r2SCAN meta-GGA gives a •N≡Si2Ga dangling bond with an added F, near the interface of Si₃N₄ on polar-face GaN (1.3 Å into the amorphous Si3N4 from interface 1, the Ga face, (0001), of GaN against Si3N4) (remark: one site in one model; the site was built around H, so may be tight; a lower structure may be missing; the passivant doesn't stay bonded at the defect; the defect moves or rebonds away from this site; not checked against measurements) a passivation reaction energy (negative if exothermic) exchanging atoms with F2 molecules (Fermi level at mid-gap of GaN) of -2.11 eV and a passivation reaction energy (negative if exothermic) from HF, releasing 1/2 H2 (Fermi level at mid-gap of GaN) of 0.71 eV.